Task: estimate the OFR2 result for Ta2Nb2CrN5 (space group I4mm) (remark: not the ground state; doubtful: it includes the strain energy of another functional's geometry).
Answer: enthalpy of formation -1.09 eV atom⁻¹

Q: What does PET-OMAD-S (machine-learned potential) give for CaCu4Al7Pb (space group P1) (middle pair)?
A: The E(pair) − E(isolated defects) is -0.280 eV.

Task: estimate the DFT-r2SCAN result for the (101) surface of Zr2TiZn3 (space group P4/mmm) (9.2 Å film).
Answer: surface formation energy 2.08 J/m²

Task: estimate the DFT-r2SCAN result for Zr2AuAg (space group P4/mmm).
Answer: volume 19.7 Å³/atom